Calculated properties

| Compound | Case | Theory | Remark | Result |
|---|---|---|---|---|
| CuI(110) surface | reaction Cu* + I* + CH4(g) → Cu vacancy + Cu(CH3)(g) + HI(g) at a top Cu atom (originally bonded to 3 I), surface unit cell of 1.52 nm² | rev-vdW-DF2//r2SCAN+rVV10 | r2SCAN+rVV10 missed its lab check on which materials etch; includes a rearrangement of the surface; the vacancy's form may be peculiar to r2SCAN+rVV10 | ΔE_rxn per atom removed (overall reaction) 4.81 eV |
| vacancy–substitutional complex V_S–Si_W in a freestanding 2H-WS2 sheet | - | hybrid DFT (HSE06) | such values missed their lab check | double acceptor level (2-/-) above Ev 2.72 eV; double acceptor level (2-/-) below Ec -0.36 eV; (-1/-2) charge transition level relative to the vacuum level -3.40 eV |
| dissociation of adsorbed MoF5 into adsorbed MoF4 and F on Al-precovered Mo(110) (14.3 Al atoms per nm²) | 1.12 nm² surface supercell | RPBE//rev-vdW-DF2 | the top lies below the separated reactants or products | transition-state energy relative to the gas-phase reactant -2.13 eV; change in apparent activation energy relative to the clean surface, both measured from the gas phase 0.36 eV |
| alpha-Al2O3 | Na at the Al position (Na_Al), charge 0, spin 1, about C1 symmetry, nucleus: O with 4 Al at 1.84 to 2.05 Å, 2.77 Å from the atom with the most spin | hybrid DFT (HSE06) | - | oxygen-17 hyperfine interaction tensor eigenvalue closest to zero -0.36 MHz; oxygen-17 hyperfine interaction tensor eigenvalue with the middle absolute value 0.53 MHz; ¹⁷O A-tensor eigenvalue of largest magnitude -5.15 MHz; core correction A1c to the ¹⁷O Fermi-contact hyperfine coupling 1.58 MHz |